Simulation summary

## Co [P63/mmc], in tension along [2-1-13], other stresses relaxed
PBEsol results
Young's modulus (at small strain): 326 GPa